DFT results

At the B3LYP-D4/C-PCM with no outer waters level, aqueous [Ga(C2H4NO2)3] (octahedral, singlet, ligand bound by 3 amine N and 3 carboxyl O; ligand, in any protonation state: glycinate) shows a r(N–H) for the most positive H of 1.023 Å, a ZPE of 559.5 kJ mol⁻¹ and a number of atoms directly bonded to the gallium atom of 6.